formula, symmetry, expt., theory, net magnetization [Bohr magnetons per atom]
Sr4GeN4, C2/c, -, r²SCAN+rVV10, 0.00
Lu2TeO6, P42/mnm, -, r2SCAN meta-GGA, 0.00
Ga3O3N, "R-3m, no. 166", -, DFT (PBEsol), 0.00
Zr5Pb3Te, "P63/mcm, no. 193", -, r2SCAN meta-GGA, 0.00
Co21Sn2B6, "Fm-3m, no. 225", "saturation moment per atom = 0.514 μB (tau (Cr23C6 type), per Co atom, extrapolated to 0 K and infinite field)", r2SCAN meta-GGA, 0.92
Ba4ZrO6, "R-3c, no. 167", -, r²SCAN0, 0.00
Sb3Te2, "P-3m1, no. 164", -, vdW-DF3-opt2, 0.00
Zr5CoSb3, "P63/mcm, no. 193", -, r2SCAN meta-GGA, 0.00